First-principles data

Within DFT (PBEsol), BeCdGe₂Sb₄ [I4̄] is found to have a formation energy of 0.09 eV/atom.